With HSE06 on r2SCAN geometries, we obtain for a Ga atom (bonded to 4 O; 3.21 Å from the defect) at interstitial H (charge +1; as a hydroxyl; nearest metals In at 2.5 Å, In at 2.6 Å, In at 2.7 Å, Zn at 2.9 Å and Ga at 3.2 Å) in low-density a-InGaZnO$_{4}$ (ρ = 4.75 g/cm³) (remark: such values missed their lab check; a learned potential made the glass) a quadrupole coupling C_Q of ⁷¹Ga of -12.9 MHz.